Relaxed structures from a DFT study of interstitial C near the interface of Al2O3 on 4H-SiC(0001)

They can include metastable forms and reference structures, such as a clean host or a free molecule. Learned potentials proposed many of the starting structures, and made any amorphous part.

A periodic cell (Al50C76H4O81Si75), relaxed in r2SCAN:
286
Lattice="11.0974 0 0 -0.4268 11.0892 0 0.2194 0.2714 24.2736" pbc="T T T"
C 8.168 0.779 0.12
C 10.314 3.057 0.219
C 7.303 3.727 0.213
C 4.27 4.418 0.174
C 6.473 6.637 0.221
C 0.425 8.182 0.219
C 5.576 9.61 0.172
C 0.045 0.072 0.291
C 5.164 1.496 0.311
C 3.418 7.494 0.261
C 8.669 8.893 0.258
C 2.575 10.456 0.274
C 2.201 2.315 0.374
C 1.281 5.21 0.37
C 9.448 5.958 0.426
Si 6.475 0.246 0.799
Si 8.595 2.501 0.791
Si 5.597 3.25 0.839
Si 4.728 6.17 0.759
Si 6.881 8.382 0.784
Si 0.447 1.82 0.884
Si 7.719 5.43 0.9
Si 1.695 6.992 0.861
Si 3.913 9.187 0.889
Si 0.862 9.877 0.88
Si 8.989 10.664 0.854
Si 3.48 1.051 0.976
Si 2.627 4.033 1
Si 10.694 4.718 1.048
Si 9.902 7.677 0.993
C 6.463 0.278 2.721
C 8.594 2.502 2.725
C 5.595 3.249 2.746
C 4.728 6.206 2.7
C 6.9 8.42 2.707
C 3.465 1.038 2.821
C 0.484 1.785 2.779
C 2.611 4.005 2.846
C 7.725 5.452 2.786
C 1.745 6.946 2.77
C 9.873 7.686 2.843
C 3.883 9.185 2.766
C 0.906 9.907 2.772
C 9.016 10.649 2.753
C 10.711 4.721 2.879
Si 1.75 0.54 3.417
Si 9.863 1.284 3.395
Si 6.886 2.009 3.363
Si 3.907 2.769 3.432
Si 8.99 4.215 3.431
Si 6.012 4.976 3.384
Si 3.041 5.739 3.412
Si 8.152 7.185 3.405
Si 5.18 7.929 3.351
Si 2.18 8.672 3.404
Si 10.292 9.422 3.416
Si 7.31 10.144 3.375
Si 4.338 10.891 3.408
Si 0.904 3.492 3.461
Si 0.054 6.458 3.458
C 1.758 0.539 5.308
C 9.87 1.284 5.298
C 6.882 2.011 5.274
C 3.901 2.759 5.315
C 0.91 3.492 5.337
C 9.005 4.226 5.317
C 6.019 4.977 5.283
C 3.043 5.724 5.306
C 0.055 6.453 5.334
C 8.156 7.192 5.297
C 5.177 7.931 5.262
C 2.186 8.67 5.298
C 10.296 9.421 5.303
C 7.31 10.145 5.278
C 4.325 10.89 5.296
Si 6.459 0.288 5.915
Si 3.469 1.032 5.93
Si 0.481 1.767 5.946
Si 8.58 2.504 5.93
Si 5.613 3.25 5.919
Si 2.62 3.993 5.939
Si 10.718 4.724 5.947
Si 7.727 5.468 5.922
Si 4.753 6.213 5.918
Si 1.763 6.948 5.94
Si 9.865 7.693 5.928
Si 6.879 8.424 5.916
Si 3.899 9.161 5.914
Si 0.907 9.901 5.93
Si 9.013 10.647 5.922
C 6.452 0.283 7.802
C 3.47 1.031 7.816
C 0.49 1.767 7.835
C 8.579 2.505 7.821
C 5.618 3.253 7.806
C 2.623 3.989 7.824
C 10.722 4.723 7.829
C 7.742 5.474 7.804
C 4.759 6.212 7.805
C 1.763 6.939 7.821
C 9.869 7.697 7.806
C 6.881 8.424 7.806
C 3.896 9.159 7.806
C 0.911 9.893 7.813
C 9.015 10.649 7.81
Si 8.146 0.775 8.446
Si 5.183 1.525 8.438
Si 4.337 4.485 8.434
Si 9.445 5.977 8.444
Si 3.473 7.433 8.44
Si 8.585 8.924 8.445
Si 2.615 10.394 8.445
Si 10.732 11.123 8.447
Si 2.205 2.266 8.47
Si 10.288 2.991 8.451
Si 7.318 3.765 8.455
Si 1.337 5.213 8.455
Si 6.469 6.697 8.454
Si 0.479 8.167 8.45
Si 5.603 9.647 8.454
C 8.125 0.766 10.343
C 5.184 1.535 10.315
C 10.272 2.981 10.34
C 4.343 4.484 10.318
C 9.465 5.998 10.317
C 6.483 6.694 10.345
C 3.464 7.419 10.332
C 0.488 8.156 10.349
C 8.584 8.936 10.33
C 2.615 10.392 10.337
C 10.741 11.112 10.338
C 2.219 2.276 10.397
C 7.324 3.789 10.367
C 1.338 5.2 10.354
C 5.591 9.633 10.356
Si 0.488 1.764 10.924
Si 8.542 2.492 10.908
Si 5.618 3.261 10.925
Si 10.706 4.729 10.942
Si 4.777 6.208 10.938
Si 3.882 9.133 10.929
Si 9.008 10.657 10.925
Si 6.407 0.269 10.993
Si 3.499 1.018 10.983
Si 2.65 4.023 10.963
Si 7.8 5.527 11.027
Si 1.761 6.912 10.953
Si 9.866 7.719 10.971
Si 6.883 8.413 10.999
Si 0.921 9.871 10.961
H 0.502 1.722 12.403
H 4.756 6.202 12.427
O 10.619 4.72 12.529
O 6.181 0.249 12.616
O 3.614 0.945 12.632
O 8.371 2.427 12.558
O 5.602 3.248 12.59
O 2.838 4.181 12.622
O 1.852 6.892 12.621
O 9.759 7.92 12.632
O 6.927 8.275 12.602
O 3.754 9.166 12.59
O 0.907 9.663 12.616
O 9.101 10.759 12.573
O 8.06 5.677 12.672
Al 4.244 10.746 13.441
Al 9.292 4.293 13.62
Al 8.14 7.468 13.581
Al 2.113 8.478 13.631
Al 4.077 3.155 13.701
Al 10.156 9.503 13.673
Al 9.56 1.125 13.752
Al 6.91 2.459 13.809
Al 2.547 5.533 13.921
O 10.215 2.748 14.1
O 11.015 0.172 14.385
O 7.982 1.081 14.641
C 2.443 2.251 14.582
O 7.733 3.871 14.6
O 8.722 8.96 14.635
O 2.769 9.962 14.625
O 5.282 2.166 14.689
O 2.839 7.155 14.749
O 4.016 4.669 14.764
Al 0.601 2.984 14.936
O 1.232 4.706 14.941
O 0.465 8.906 14.852
O 9.742 5.366 15.031
Al 1.074 10.713 14.966
O 2.734 1.171 15.236
O 7.592 6.885 15.244
O 5.086 10.617 15.171
Al 7.097 0.178 15.812
Al 7.909 5.203 15.765
Al 0.097 5.584 15.997
Al 4.673 1.343 16.146
Al 3.844 9.62 16.136
Al 8.127 8.431 16.233
Al 4.473 4.468 16.448
Al 2.825 7.198 16.507
O 10.999 2.432 16.561
O 0.953 6.95 16.657
Al 0.347 8.646 16.718
O 0.559 10.681 16.706
O 6.264 4.45 16.804
O 4.547 8.016 16.813
O 6.35 1.406 16.923
O 2.319 8.905 16.948
O 7.331 10.044 16.895
O 4.054 2.814 17.094
O 9.668 8.472 17.189
O 3.535 11.084 17.162
O 8.927 5.122 17.309
O 3.25 5.585 17.301
Al 0.233 1.022 17.587
O 0.354 4.734 17.627
Al 6.828 2.956 17.696
Al 10.047 3.599 17.718
O 7.279 7.466 17.725
Al 1.931 10.485 17.923
O 8.533 2.662 18.073
Al 5.617 7.788 18.221
O 1.866 1.166 18.364
Al 1.879 5.19 18.427
Al 8.653 6.525 18.368
O 9.65 11.237 18.531
Al 3.319 2.162 18.557
O 0.555 9.063 18.652
Al 7.088 10.328 18.688
O 5.513 9.493 18.895
Al 9.876 9.123 19.02
O 10.679 2.581 19.152
O 2.401 3.589 19.208
Al 9.14 1.474 19.383
O 6.156 3.471 19.364
O 7.369 0.834 19.547
O 4.598 1.223 19.493
O 5.351 6.466 19.521
O 9.812 7.274 19.455
O 2.618 10.075 19.471
O 8.153 9.318 19.621
O 1.668 6.444 19.7
Al 4.273 10.502 19.657
O 8.135 5.522 19.755
Al 6.475 5.129 19.939
Al 1.754 8.414 19.855
Al 1.033 2.83 20.084
Al 5.914 2.064 20.465
O 3.385 8.143 20.568
Al 9.42 6.287 20.931
O 10.188 9.736 20.927
O 1.513 1.368 21.034
Al 4.412 6.903 21.068
O 9.618 1.204 21.188
O 0.661 4.162 21.169
Al 1.491 5.799 21.432
Al 8.513 9.19 21.414
O 4.517 10.341 21.428
Al 11.145 0.282 21.487
O 1.35 9.036 21.548
O 4.422 2.568 21.614
O 3.41 5.476 21.604
O 8.274 7.4 21.72
O 7.198 2.343 21.797
O 6.445 5.151 21.78
O 11.004 6.819 21.757
O 5.724 7.888 21.852
O 9.241 4.68 22.012
Al 3.02 9.34 22.016
O 7.276 10.372 21.973
Al 2.984 1.441 22.115
Al 8.264 0.955 22.378
Al 7.648 3.959 22.522
Al 5.753 9.61 22.477
Al 3.927 4.067 22.617
Al 6.874 6.789 22.569
Al -0.006 8.484 22.563
Al 10.836 4.178 22.725
O 2.74 10.956 23.021
O 0.369 0.364 23.14
O 3.512 8.037 23.103
O 9.377 9.14 23.114
O 2.593 2.811 23.173
O 1.226 5.229 23.214
H 5.358 1.76 23.491
H 9.72 6.276 23.612

A periodic cell (Al50C76H4O81Si75), relaxed in r2SCAN:
286
Lattice="11.0974 0 0 -0.4268 11.0892 0 0.2194 0.2714 24.2736" pbc="T T T"
C 8.168 0.779 0.118
C 10.313 3.058 0.221
C 7.301 3.727 0.213
C 4.269 4.418 0.174
C 6.472 6.636 0.22
C 0.424 8.181 0.221
C 5.575 9.61 0.169
C 0.044 0.072 0.289
C 5.163 1.497 0.311
C 3.417 7.495 0.26
C 8.668 8.893 0.258
C 2.574 10.457 0.27
C 2.2 2.314 0.372
C 1.28 5.21 0.37
C 9.447 5.958 0.427
Si 6.475 0.245 0.797
Si 8.594 2.501 0.79
Si 5.596 3.25 0.839
Si 4.727 6.171 0.758
Si 6.879 8.382 0.782
Si 0.447 1.82 0.883
Si 7.718 5.429 0.899
Si 1.695 6.992 0.86
Si 3.912 9.188 0.886
Si 0.861 9.877 0.877
Si 8.988 10.664 0.853
Si 3.479 1.051 0.974
Si 2.626 4.032 0.999
Si 10.693 4.718 1.048
Si 9.9 7.677 0.994
C 6.463 0.278 2.72
C 8.594 2.503 2.725
C 5.596 3.249 2.747
C 4.728 6.207 2.701
C 6.9 8.421 2.707
C 3.466 1.039 2.821
C 0.485 1.785 2.779
C 2.611 4.005 2.846
C 7.725 5.453 2.786
C 1.745 6.947 2.77
C 9.874 7.687 2.845
C 3.883 9.186 2.765
C 0.907 9.908 2.771
C 9.016 10.65 2.753
C 10.712 4.722 2.88
Si 1.751 0.54 3.417
Si 9.864 1.285 3.394
Si 6.887 2.009 3.363
Si 3.907 2.769 3.432
Si 8.991 4.216 3.43
Si 6.012 4.977 3.383
Si 3.042 5.74 3.412
Si 8.153 7.186 3.405
Si 5.18 7.931 3.35
Si 2.181 8.673 3.404
Si 10.293 9.424 3.416
Si 7.31 10.145 3.374
Si 4.338 10.892 3.407
Si 0.904 3.493 3.46
Si 0.055 6.459 3.458
C 1.76 0.54 5.309
C 9.872 1.285 5.297
C 6.884 2.013 5.274
C 3.902 2.76 5.316
C 0.911 3.493 5.337
C 9.007 4.228 5.317
C 6.02 4.979 5.283
C 3.044 5.725 5.307
C 0.057 6.455 5.335
C 8.158 7.195 5.297
C 5.178 7.934 5.263
C 2.188 8.672 5.299
C 10.299 9.423 5.305
C 7.311 10.147 5.278
C 4.326 10.892 5.297
Si 6.461 0.29 5.914
Si 3.471 1.033 5.93
Si 0.483 1.768 5.945
Si 8.583 2.505 5.928
Si 5.615 3.252 5.918
Si 2.622 3.994 5.938
Si 10.72 4.725 5.947
Si 7.729 5.471 5.921
Si 4.754 6.215 5.917
Si 1.764 6.949 5.941
Si 9.867 7.695 5.928
Si 6.88 8.426 5.915
Si 3.9 9.164 5.916
Si 0.91 9.903 5.932
Si 9.014 10.649 5.922
C 6.454 0.286 7.802
C 3.473 1.034 7.816
C 0.492 1.767 7.834
C 8.584 2.506 7.818
C 5.621 3.256 7.806
C 2.625 3.99 7.824
C 10.726 4.725 7.831
C 7.746 5.477 7.802
C 4.761 6.215 7.805
C 1.766 6.941 7.825
C 9.873 7.699 7.808
C 6.882 8.426 7.805
C 3.897 9.164 7.811
C 0.916 9.895 7.818
C 9.017 10.651 7.81
Si 8.148 0.778 8.446
Si 5.185 1.528 8.438
Si 7.325 3.767 8.45
Si 4.338 4.488 8.432
Si 9.449 5.98 8.445
Si 3.475 7.437 8.443
Si 8.587 8.925 8.445
Si 10.734 11.124 8.447
Si 2.207 2.266 8.468
Si 10.293 2.992 8.45
Si 1.342 5.214 8.457
Si 6.471 6.699 8.452
Si 0.482 8.17 8.455
Si 5.606 9.65 8.454
Si 2.618 10.402 8.454
C 8.127 0.772 10.343
C 5.188 1.541 10.317
C 10.281 2.982 10.339
C 4.344 4.487 10.318
C 9.471 6 10.317
C 6.484 6.693 10.343
C 3.467 7.426 10.335
C 8.585 8.935 10.328
C 10.741 11.112 10.338
C 2.221 2.275 10.395
C 7.337 3.792 10.358
C 1.346 5.2 10.36
C 0.493 8.159 10.356
C 5.596 9.637 10.355
C 2.62 10.407 10.355
Si 0.49 1.76 10.924
Si 8.553 2.496 10.909
Si 5.634 3.269 10.906
Si 10.711 4.73 10.942
Si 4.779 6.212 10.937
Si 3.888 9.142 10.934
Si 9.006 10.657 10.92
Si 6.411 0.273 10.994
Si 3.506 1.036 11.002
Si 2.652 4.013 10.959
Si 7.805 5.528 11.026
Si 1.766 6.914 10.957
Si 9.868 7.721 10.974
Si 6.884 8.413 10.998
Si 0.922 9.876 10.971
H 0.513 1.706 12.401
H 4.75 6.199 12.427
O 10.628 4.718 12.529
O 6.18 0.257 12.616
O 8.403 2.445 12.565
O 5.637 3.278 12.568
O 2.838 4.121 12.635
O 1.861 6.884 12.626
O 9.751 7.915 12.634
O 6.919 8.265 12.599
O 3.759 9.185 12.589
O 0.905 9.675 12.625
O 9.081 10.754 12.563
O 3.646 1.033 12.671
O 8.058 5.672 12.671
Al 4.246 10.75 13.457
Al 4.127 3.173 13.647
Al 9.317 4.269 13.625
Al 8.123 7.447 13.582
Al 2.094 8.483 13.654
Al 10.119 9.489 13.687
Al 9.55 1.112 13.76
Al 6.924 2.469 13.81
Al 2.551 5.535 13.923
O 10.287 2.72 14.093
O 10.485 11.201 14.432
O 7.968 1.091 14.641
O 2.349 2.413 14.62
O 7.765 3.858 14.603
O 8.692 8.933 14.634
O 2.781 9.946 14.632
O 5.288 2.233 14.672
O 4.004 4.641 14.747
O 2.838 7.145 14.754
O 0.459 8.89 14.848
O 1.233 4.713 14.94
Al 0.635 3.014 14.974
O 9.751 5.349 15.032
Al 1.019 10.725 14.967
C 2.685 1.253 15.124
O 7.581 6.862 15.245
O 5.086 10.624 15.166
Al 7.081 0.19 15.82
Al 7.908 5.19 15.772
Al 0.095 5.593 16.001
Al 4.601 1.345 16.088
Al 3.842 9.625 16.14
Al 8.109 8.42 16.237
Al 4.472 4.458 16.438
Al 2.828 7.199 16.512
O 11.047 2.422 16.557
O 0.954 6.948 16.662
Al 0.341 8.642 16.723
O 0.528 10.633 16.732
O 6.268 4.449 16.789
O 4.548 8.014 16.811
O 6.313 1.414 16.899
O 7.323 10.047 16.895
O 2.318 8.896 16.957
O 4.053 2.828 17.106
O 9.656 8.447 17.192
O 3.546 11.065 17.198
O 8.935 5.122 17.311
O 3.251 5.581 17.291
Al 0.231 0.996 17.584
O 0.359 4.724 17.617
Al 6.813 2.942 17.68
Al 10.047 3.598 17.715
O 7.271 7.461 17.726
Al 1.931 10.469 17.924
O 8.53 2.649 18.041
Al 5.611 7.784 18.223
O 1.867 1.157 18.342
Al 1.884 5.181 18.423
Al 8.655 6.529 18.366
O 9.642 11.234 18.533
Al 3.32 2.156 18.552
O 0.547 9.038 18.662
Al 7.082 10.322 18.689
O 5.509 9.486 18.9
Al 9.872 9.111 19.025
O 10.669 2.583 19.146
O 2.394 3.581 19.207
Al 9.132 1.472 19.373
O 6.16 3.466 19.357
O 7.364 0.834 19.538
O 4.589 1.225 19.502
O 5.347 6.459 19.519
O 9.809 7.269 19.463
O 2.599 10.074 19.488
O 8.149 9.312 19.622
Al 4.26 10.503 19.64
O 1.664 6.43 19.699
O 8.133 5.521 19.751
Al 6.474 5.123 19.934
Al 1.747 8.402 19.859
Al 1.025 2.829 20.083
Al 5.91 2.063 20.461
O 3.379 8.134 20.564
Al 9.415 6.28 20.933
O 10.185 9.733 20.928
O 1.51 1.365 21.026
Al 4.41 6.897 21.064
O 9.614 1.203 21.182
O 0.656 4.157 21.171
Al 1.488 5.792 21.432
Al 8.51 9.187 21.415
O 4.513 10.337 21.417
Al 11.141 0.281 21.484
O 4.424 2.571 21.615
O 3.408 5.473 21.605
O 1.346 9.022 21.553
O 8.271 7.397 21.723
O 7.195 2.34 21.795
O 6.442 5.148 21.777
O 11 6.811 21.76
O 5.721 7.884 21.848
O 9.236 4.676 22.014
Al 3.019 9.339 22.006
O 7.273 10.371 21.971
Al 2.984 1.44 22.107
Al 8.262 0.954 22.374
Al 7.643 3.956 22.52
Al 5.747 9.609 22.469
Al 3.927 4.065 22.617
Al 6.869 6.785 22.567
Al -0.009 8.476 22.565
Al 10.832 4.177 22.726
O 2.74 10.956 23.016
O 0.365 0.371 23.138
O 3.514 8.042 23.102
O 9.375 9.138 23.116
O 2.593 2.807 23.171
O 1.225 5.225 23.215
H 5.357 1.762 23.49
H 9.72 6.276 23.613

A periodic cell (Al50C76H4O81Si75, charge +2), relaxed in r2SCAN:
286
Lattice="11.0974 0 0 -0.4268 11.0892 0 0.2194 0.2714 24.2736" pbc="T T T"
C 8.17 0.792 0.112
C 10.313 3.072 0.218
C 7.302 3.738 0.217
C 4.265 4.43 0.175
C 6.475 6.649 0.223
C 0.431 8.201 0.202
C 8.672 8.909 0.246
C 5.58 9.624 0.173
C 0.05 0.086 0.285
C 5.16 1.507 0.309
C 3.419 7.499 0.252
C 2.576 10.467 0.285
C 2.196 2.329 0.379
C 1.279 5.229 0.383
C 9.447 5.97 0.424
Si 6.475 0.26 0.796
Si 8.593 2.512 0.79
Si 5.593 3.26 0.836
Si 4.728 6.179 0.756
Si 6.883 8.393 0.783
Si 8.989 10.676 0.845
Si 0.442 1.832 0.885
Si 7.718 5.44 0.902
Si 1.694 7.007 0.861
Si 3.913 9.195 0.885
Si 0.86 9.89 0.882
Si 3.478 1.064 0.98
Si 2.622 4.046 1.007
Si 9.903 7.69 0.979
Si 10.69 4.731 1.052
C 6.452 0.284 2.72
C 8.582 2.507 2.725
C 5.583 3.254 2.746
C 4.717 6.212 2.698
C 6.891 8.427 2.707
C 9.006 10.655 2.749
C 3.453 1.045 2.825
C 0.471 1.79 2.78
C 7.715 5.457 2.788
C 1.733 6.955 2.77
C 9.864 7.694 2.836
C 3.872 9.188 2.763
C 0.894 9.913 2.775
C 2.599 4.011 2.851
C 10.698 4.727 2.883
Si 5.168 7.933 3.345
Si 1.736 0.544 3.415
Si 9.849 1.288 3.391
Si 6.873 2.014 3.359
Si 3.894 2.774 3.43
Si 8.977 4.219 3.429
Si 5.999 4.98 3.378
Si 3.028 5.747 3.409
Si 8.143 7.19 3.399
Si 2.167 8.677 3.402
Si 10.279 9.427 3.413
Si 7.298 10.15 3.369
Si 4.325 10.895 3.401
Si 0.889 3.497 3.459
Si 0.04 6.464 3.454
C 1.735 0.537 5.311
C 9.847 1.281 5.298
C 6.86 2.01 5.274
C 3.877 2.758 5.317
C 0.887 3.49 5.339
C 8.984 4.224 5.319
C 5.998 4.974 5.282
C 3.021 5.726 5.306
C 0.032 6.452 5.334
C 8.138 7.192 5.295
C 5.156 7.93 5.261
C 2.164 8.669 5.301
C 10.274 9.42 5.309
C 7.287 10.146 5.279
C 4.303 10.888 5.296
Si 6.435 0.288 5.907
Si 3.446 1.029 5.919
Si 0.454 1.764 5.936
Si 8.557 2.501 5.923
Si 5.589 3.247 5.91
Si 2.596 3.995 5.929
Si 10.695 4.721 5.943
Si 7.707 5.467 5.912
Si 4.731 6.21 5.907
Si 1.736 6.945 5.935
Si 9.844 7.69 5.925
Si 6.858 8.421 5.904
Si 3.876 9.158 5.905
Si 0.885 9.898 5.927
Si 8.988 10.645 5.919
C 6.415 0.279 7.809
C 3.435 1.025 7.819
C 0.452 1.757 7.833
C 8.547 2.497 7.823
C 5.583 3.242 7.808
C 2.591 3.988 7.822
C 10.692 4.713 7.836
C 7.713 5.467 7.8
C 4.73 6.201 7.799
C 1.727 6.93 7.827
C 9.843 7.686 7.815
C 6.851 8.414 7.798
C 3.865 9.151 7.809
C 0.883 9.884 7.825
C 8.98 10.64 7.819
Si 8.109 0.77 8.442
Si 5.142 1.519 8.43
Si 2.161 2.269 8.436
Si 10.254 2.983 8.447
Si 7.283 3.759 8.436
Si 4.306 4.477 8.423
Si 9.415 5.964 8.443
Si 6.438 6.687 8.438
Si 3.438 7.415 8.42
Si 8.551 8.907 8.435
Si 5.576 9.634 8.433
Si 2.585 10.386 8.434
Si 10.698 11.111 8.44
Si 1.302 5.204 8.458
Si 0.449 8.159 8.459
C 5.118 1.523 10.349
C 7.279 3.776 10.345
C 4.309 4.469 10.319
C 9.429 5.975 10.326
C 6.445 6.675 10.337
C 3.422 7.392 10.308
C 8.542 8.905 10.326
C 5.559 9.61 10.34
C 10.699 11.091 10.342
C 8.067 0.757 10.36
C 2.16 2.282 10.363
C 10.23 2.965 10.351
C 1.299 5.182 10.379
C 0.456 8.145 10.385
C 2.586 10.383 10.367
Si 3.405 1.032 10.896
Si 0.442 1.744 10.902
Si 8.494 2.49 10.893
Si 5.588 3.257 10.918
Si 4.74 6.194 10.923
Si 3.86 9.091 10.883
Si 8.956 10.626 10.895
Si 6.342 0.239 10.971
Si 2.622 4.016 10.962
Si 10.664 4.709 10.963
Si 7.755 5.502 11.013
Si 1.732 6.891 10.962
Si 9.824 7.692 10.969
Si 6.843 8.384 10.989
Si 0.887 9.862 10.978
H 0.563 1.658 12.379
H 4.708 6.187 12.416
O 3.8 8.996 12.548
O 9.003 10.671 12.539
O 6.034 0.203 12.602
O 8.299 2.52 12.551
O 5.592 3.211 12.598
O 2.858 4.148 12.639
O 10.542 4.68 12.559
O 1.859 6.853 12.639
O 9.693 7.857 12.645
O 6.841 8.241 12.606
O 0.976 9.711 12.648
O 3.322 1.203 12.706
O 7.981 5.62 12.672
Al 9.208 4.074 13.562
Al 8.042 7.356 13.562
Al 2.151 8.4 13.643
Al 4.565 10.25 13.558
C 2.408 1.178 13.721
Al 4.111 3.187 13.684
Al 9.993 9.373 13.702
Al 9.522 0.95 13.752
Al 6.874 2.403 13.806
O 10.276 2.518 13.935
Al 2.627 5.527 13.924
O 2.502 2.231 14.424
O 10.375 11.017 14.435
O 7.923 1.016 14.57
O 7.72 3.784 14.645
O 8.561 8.88 14.621
O 2.934 9.936 14.56
Al 1.014 10.637 14.577
O 5.201 2.069 14.673
O 4.087 4.614 14.784
O 2.938 7.129 14.756
O 0.509 8.808 14.772
Al 0.248 3.314 14.997
O 1.412 4.7 14.997
O 10.077 4.741 15.153
O 7.773 6.694 15.244
O 5.349 10.259 15.171
Al 6.761 11.17 15.822
Al 7.805 5.051 15.882
Al 0.249 5.575 16.08
Al 3.927 9.594 16.129
Al 4.813 1.489 16.273
Al 8.164 8.38 16.268
O 10.998 2.471 16.544
Al 4.487 4.493 16.496
Al 2.889 7.209 16.526
O 0.712 10.758 16.473
O 1.027 6.989 16.657
Al 0.419 8.692 16.659
O 6.293 4.396 16.841
O 6.457 1.391 16.896
O 4.588 7.99 16.862
O 2.387 8.936 16.88
O 7.454 10.037 16.941
O 3.552 11.18 16.913
O 9.74 8.483 17.132
O 4.091 2.853 17.155
O 8.978 5.169 17.288
O 3.292 5.594 17.33
Al 0.3 0.994 17.434
Al 10.093 3.649 17.739
O 0.435 4.759 17.684
O 7.307 7.456 17.7
Al 6.883 2.905 17.802
Al 2.001 10.549 17.776
O 8.591 2.7 18.046
O 1.906 1.182 18.267
Al 5.66 7.809 18.27
Al 8.686 6.533 18.377
Al 1.949 5.214 18.504
O 9.745 11.283 18.466
Al 3.318 2.18 18.613
O 0.606 9.135 18.569
Al 7.155 10.359 18.702
O 5.569 9.535 18.884
Al 9.937 9.135 18.994
O 10.685 2.671 19.189
O 2.431 3.602 19.258
O 2.705 10.104 19.31
Al 9.224 1.501 19.355
O 6.171 3.494 19.398
O 9.861 7.288 19.433
O 7.447 0.88 19.485
O 4.649 1.226 19.461
O 5.381 6.499 19.55
O 8.218 9.33 19.599
O 8.16 5.538 19.747
O 1.726 6.513 19.713
Al 4.325 10.493 19.701
Al 1.822 8.499 19.803
Al 6.499 5.16 19.974
Al 1.027 2.885 20.126
Al 5.883 2.112 20.521
O 3.452 8.237 20.545
Al 9.452 6.313 20.934
O 10.229 9.745 20.917
O 1.535 1.39 21.006
Al 4.415 6.959 21.106
O 9.647 1.21 21.17
O 0.677 4.231 21.179
Al 8.542 9.212 21.405
Al 11.172 0.298 21.477
Al 1.502 5.865 21.458
O 1.391 9.101 21.497
O 4.535 10.394 21.458
O 4.4 2.588 21.607
O 3.418 5.517 21.607
O 8.289 7.424 21.699
O 7.204 2.36 21.798
O 6.47 5.177 21.793
O 11.027 6.873 21.751
O 5.749 7.928 21.865
O 7.294 10.4 21.936
O 9.255 4.711 22.013
Al 3.04 9.37 22.047
Al 2.966 1.458 22.14
Al 8.287 0.977 22.366
Al 7.667 3.98 22.534
Al 0.019 8.545 22.534
Al 5.787 9.646 22.487
Al 3.908 4.098 22.626
Al 6.898 6.818 22.575
Al 10.846 4.215 22.738
O 2.743 10.973 23.031
O 0.403 0.381 23.131
O 3.501 8.019 23.082
O 9.385 9.174 23.101
O 2.577 2.837 23.174
O 1.231 5.264 23.225
H 5.352 1.769 23.489
H 9.717 6.287 23.61
